crystal & space group & system & functional & remark & result \\
\hline
V$_2$Ni$_{13}$ & P$\bar{1}$ & (100) surface plane, slab thickness = 8.5 Å & DFT (r2SCAN) & - & mean nearest-neighbor separation 2.383 angstrom; z$_{max}$ − z$_{min}$ of the slab's atomic positions 7.924 angstrom; shortest nearest-neighbor distance 2.356 angstrom \\
Ta$_2$WTiC$_4$ & I$\bar{4}$m2 & (100) surface plane, slab thickness = 4.4 Å & DFT (r2SCAN) & - & mean nearest-neighbor separation 2.112 angstrom; z$_{max}$ − z$_{min}$ of the slab's atomic positions 2.357 angstrom; shortest nearest-neighbor distance 2.061 angstrom \\
BaTaSe$_3$ & P6$_3$/mmc & (10$\bar{1}$0) surface plane, slab thickness = 6.1 Å & DFT (r2SCAN) & - & mean nearest-neighbor separation 2.744 angstrom; z$_{max}$ − z$_{min}$ of the slab's atomic positions 4.263 angstrom; shortest nearest-neighbor distance 2.589 angstrom \\
Nb$_2$Rh$_2$InSb & I$\bar{4}$2d & (110) surface plane, slab thickness = 6.5 Å & DFT (r2SCAN) & - & mean nearest-neighbor separation 2.609 angstrom; z$_{max}$ − z$_{min}$ of the slab's atomic positions 4.717 angstrom; shortest nearest-neighbor distance 2.538 angstrom \\
V2PtSi2 & P4/mbm & (100) surface, 9.3 Å film & DFT (r2SCAN) & - & mean nearest-neighbor separation 2.375 angstrom; z$_{max}$ − z$_{min}$ of the slab's atomic positions 8.281 angstrom; shortest nearest-neighbor distance 2.299 angstrom \\
L12 Pd$_3$Sn & - & (311) surface plane, slab thickness = 4.8 Å & DFT-PBEsol & - & mean nearest-neighbor separation 2.644 angstrom; z$_{max}$ − z$_{min}$ of the slab's atomic positions 3.670 angstrom; shortest nearest-neighbor distance 2.631 angstrom \\
BaMo$_3$Te$_3$ & P6$_3$/m & (0001) surface plane, slab thickness = 6.8 Å & DFT (r2SCAN) & - & mean nearest-neighbor separation 2.788 angstrom; z$_{max}$ − z$_{min}$ of the slab's atomic positions 4.874 angstrom; shortest nearest-neighbor distance 2.427 angstrom \\
Ca$_2$BiF & P4/nmm & (001) surface plane, slab thickness = 8.8 Å & hybrid DFT (HSE06) & - & mean nearest-neighbor separation 2.591 angstrom; z$_{max}$ − z$_{min}$ of the slab's atomic positions 6.029 angstrom; shortest nearest-neighbor distance 2.289 angstrom \\
MgLaPd$_2$Ge$_2$ & - & (10$\bar{1}$0) thin film, thickness: approx. 8 Å, indexing: ordered cell, substitution: Pt for outermost Pd & DFT-PBEsol & - & mean nearest-neighbor separation 2.584 angstrom; vertical distance between the top and bottom atoms 6.310 angstrom; substituent–host nearest-neighbor distance in the film 2.420 angstrom \\
AgTlO2 & R-3m & (11-20) surface, 12.0 Å film & DFT (r2SCAN) & - & mean nearest-neighbor separation 2.102 angstrom; z$_{max}$ − z$_{min}$ of the slab's atomic positions 10.26 angstrom; shortest nearest-neighbor distance 2.053 angstrom \\
AgAl$_6$ & R$\bar{3}$m & (11$\bar{2}$0) surface plane, slab thickness = 4.3 Å & DFT (r2SCAN) & - & mean nearest-neighbor separation 2.772 angstrom; z$_{max}$ − z$_{min}$ of the slab's atomic positions 2.924 angstrom; shortest nearest-neighbor distance 2.760 angstrom \\
PtNiAgAl3 & P3m1 & (11-20) surface, 5.8 Å film & DFT (r2SCAN) & - & mean nearest-neighbor separation 2.452 angstrom; z$_{max}$ − z$_{min}$ of the slab's atomic positions 4.236 angstrom; shortest nearest-neighbor distance 2.333 angstrom \\
Pb3CdSnTe5 & Cm & (010) surface, 9.0 Å film & hybrid DFT (HSE06) & - & mean nearest-neighbor separation 2.954 angstrom; z$_{max}$ − z$_{min}$ of the slab's atomic positions 7.568 angstrom; shortest nearest-neighbor distance 2.838 angstrom \\
CoPt$_3$ & Pmmm & (110) surface plane, slab thickness = 6.6 Å & DFT (r2SCAN) & - & mean nearest-neighbor separation 2.657 angstrom; z$_{max}$ − z$_{min}$ of the slab's atomic positions 4.557 angstrom; shortest nearest-neighbor distance 2.593 angstrom \\
Mg2HfGa5 & I4/mmm & (100) surface, 4.0 Å film & DFT (r2SCAN) & - & mean nearest-neighbor separation 2.758 angstrom; z$_{max}$ − z$_{min}$ of the slab's atomic positions 3.082 angstrom; shortest nearest-neighbor distance 2.694 angstrom \\
Sr2Ca4La & P3m1 & (11-20) surface, 5.8 Å film & DFT (r2SCAN) & - & mean nearest-neighbor separation 3.754 angstrom; z$_{max}$ − z$_{min}$ of the slab's atomic positions 4.611 angstrom; shortest nearest-neighbor distance 2.856 angstrom \\
Ga$_2$BN$_2$P & Imm2 & (100) surface plane, slab thickness = 4.8 Å & hybrid DFT (HSE06) & - & mean nearest-neighbor separation 1.726 angstrom; z$_{max}$ − z$_{min}$ of the slab's atomic positions 3.763 angstrom; shortest nearest-neighbor distance 1.440 angstrom \\
ScNb$_2$B$_6$ & P6/mmm & (10$\bar{1}$0) surface plane, slab thickness = 13.9 Å & DFT (r2SCAN) & - & mean nearest-neighbor separation 2.000 angstrom; z$_{max}$ − z$_{min}$ of the slab's atomic positions 12.39 angstrom; shortest nearest-neighbor distance 1.769 angstrom \\
Sc$_3$GeS$_2$ & - & (001) thin film, ~11 Å thick ({110} of the parent cubic lattice), outermost Sc replaced by Ga & DFT-PBEsol & - & mean nearest-neighbor separation 2.523 angstrom; vertical distance between the top and bottom atoms 9.445 angstrom; substituent–host nearest-neighbor distance in the film 2.452 angstrom \\
CaNi$_2$ & P6$_3$/mmc & (10$\bar{1}$0) surface plane, slab thickness = 4.3 Å & DFT-PBEsol & - & mean nearest-neighbor separation 2.508 angstrom; z$_{max}$ − z$_{min}$ of the slab's atomic positions 3.317 angstrom; shortest nearest-neighbor distance 2.257 angstrom \\
cobalt(III) selenide & - & (0001) thin film, approximately 10 Å thick & DFT-PBEsol & doubtful: the cells may differ in a second way, such as a distortion that only some of them made, so their differences needn't come from the stated change & mean nearest-neighbor separation 2.260 angstrom; vertical distance between the top and bottom atoms 8.876 angstrom \\
Ca$_3$Al$_2$Si$_2$ & Immm & (100) surface plane, slab thickness = 10.2 Å & DFT (r2SCAN) & - & mean nearest-neighbor separation 2.763 angstrom; z$_{max}$ − z$_{min}$ of the slab's atomic positions 8.547 angstrom; shortest nearest-neighbor distance 2.380 angstrom \\
Ta$_2$Ge & I4/mcm & (101) surface plane, slab thickness = 4.0 Å & DFT (r2SCAN) & - & mean nearest-neighbor separation 2.597 angstrom; z$_{max}$ − z$_{min}$ of the slab's atomic positions 2.850 angstrom; shortest nearest-neighbor distance 2.535 angstrom \\
Ir3PtAl4 & P4/mmm & (110) surface, 10.3 Å film & DFT (r2SCAN) & - & mean nearest-neighbor separation 2.566 angstrom; z$_{max}$ − z$_{min}$ of the slab's atomic positions 8.609 angstrom; shortest nearest-neighbor distance 2.514 angstrom \\
Sc$_3$Pd$_2$ & P4/mmm & (110) surface plane, slab thickness = 9.2 Å & DFT (r2SCAN) & - & mean nearest-neighbor separation 2.768 angstrom; z$_{max}$ − z$_{min}$ of the slab's atomic positions 6.991 angstrom; shortest nearest-neighbor distance 2.674 angstrom \\
wurtzite-derived Mg$_2$SbN$_3$ & - & (110) surface plane, slab thickness = 15.4 Å & hybrid DFT (HSE06) & - & mean nearest-neighbor separation 1.982 angstrom; z$_{max}$ − z$_{min}$ of the slab's atomic positions 13.65 angstrom; shortest nearest-neighbor distance 1.901 angstrom \\
Pd2CuAl & I4/mmm & (100) surface, 8.0 Å film & DFT (r2SCAN) & - & mean nearest-neighbor separation 2.579 angstrom; z$_{max}$ − z$_{min}$ of the slab's atomic positions 6.023 angstrom; shortest nearest-neighbor distance 2.558 angstrom \\
V$_5$Al$_3$ & I4/mmm & (100) surface plane, slab thickness = 9.1 Å & DFT (r2SCAN) & - & mean nearest-neighbor separation 2.559 angstrom; z$_{max}$ − z$_{min}$ of the slab's atomic positions 7.638 angstrom; shortest nearest-neighbor distance 2.474 angstrom \\
Ba3Pd3Cu & - & (001) film, about 15 Å thick (on the ordered crystal's own axes), with Zn for the outermost Pd & DFT-PBEsol & - & mean nearest-neighbor separation 2.791 angstrom; vertical distance between the top and bottom atoms 12.62 angstrom; substituent–host nearest-neighbor distance in the film 2.536 angstrom \\
MgPdGa & - & (10$\bar{1}$0) thin film, thickness: approx. 8 Å, indexing: ordered cell, substitution: Y for outermost Ga & DFT-PBEsol & - & mean nearest-neighbor separation 2.614 angstrom; vertical distance between the top and bottom atoms 7.449 angstrom; substituent–host nearest-neighbor distance in the film 2.712 angstrom \\
Nb2Ti3C5 & C2/m & (100) surface, 13.3 Å film & DFT (r2SCAN) & - & mean nearest-neighbor separation 2.098 angstrom; z$_{max}$ − z$_{min}$ of the slab's atomic positions 12.19 angstrom; shortest nearest-neighbor distance 1.999 angstrom \\
TaPtSe3Te & Cm & sheet, 2 layers & r²SCAN+D3(BJ) & - & mean nearest-neighbor separation 2.543 angstrom; vertical distance between the top and bottom atoms 9.835 angstrom; average interlayer spacing 6.324 angstrom \\